| Compound | System | Method | Remark | Mean energy over all O sites, relative to the most stable form found (charge +1) [eV] | Standard deviation of the energy over all O sites (charge +1) [eV] |
|---|---|---|---|---|---|
| interstitial H in amorphous In-Hf-Zn oxide (In:Hf:Zn = 3:1:2) | 145-atom sample no. 3 | r²SCAN | a learned potential made the glass; not checked against measurements | 0.87 | 0.40 |